DFT results

Formula, Space group, Method, AgAl–AgIn mixing energy (P-6m2 endmembers as reference) [meV per atom]
Ag2AlIn, Pmm2, PET-OMAD-S (machine-learned potential), 28.72